rVV10 predicts that GeBiSbSe4 in R3m, #160 has a ΔH_f of -0.3 eV per atom.
GGA-PBE gives ZrSi3O8 in Fmm2, #42 a theoretical band gap of 5.0 eV.